Calculated properties

Formula & Symmetry & Method & CIELAB lightness L* & a* coordinate in CIELAB color space & CIELAB yellow-blue coordinate b* & C* (CIELAB color) \\
\hline
Al4AgRhY2 & Amm2, #38 & DFT-r2SCAN & 77 & 1 & 5 & 5 \\
Y2RuIrAl & Imm2 & DFT-r2SCAN & 74 & 5 & 0.00 & 5 \\
La-Co-Ga compound LaCo$_{3}$Ga$_{2}$ & #191 & DFT-r2SCAN & 79 & -1 & 6 & 6 \\
LaCuBN & #129 & DFT-r2SCAN & 65 & 17 & 12 & 21 \\
MgCo2B6 & Immm & DFT-r2SCAN & 75 & 1 & 11 & 11 \\
Sr4IrGa3 & Pmm2 & DFT-r2SCAN & 74 & -3 & 1 & 3 \\
V-Cr-Co compound V$_{4}$Cr$_{3}$Co & #47 & DFT-r2SCAN & 80 & 0.00 & -2 & 2 \\
thallium cadmium oxide (TlCd$_{3}$O$_{4}$) & #31 & DFT-r2SCAN & 38 & 13 & -17 & 21 \\
Pd-Ag-Au-In compound Pd$_{2}$Ag$_{2}$AuIn$_{2}$ & #12 & DFT-r2SCAN & 82 & 5 & 6 & 8 \\
LaTiAsO & P4/nmm & DFT-r2SCAN & 58 & -3 & -7 & 8 \\
PuRuAsH$_{2}$ & #63 & DFT-r2SCAN & 73 & -1 & 7 & 7 \\
Y-Co-Pd-Al compound Y$_{2}$CoPdAl$_{4}$ & #38 & DFT-r2SCAN & 77 & 3 & 0.00 & 3 \\
Y2PtSe & Cmcm & DFT-r2SCAN & 65 & -3 & -2 & 4 \\
Ca8Pt2Au3 & Cmmm & DFT-r2SCAN & 85 & 1 & 12 & 12 \\
Zr-Rh-In compound Zr$_{2}$Rh$_{2}$In$_{3}$ & #12 & DFT-r2SCAN & 75 & 3 & 0.00 & 3 \\
Ir-Ga-Al compound Ir$_{3}$GaAl$_{2}$ & #123 & DFT-r2SCAN & 72 & 2 & 3 & 4 \\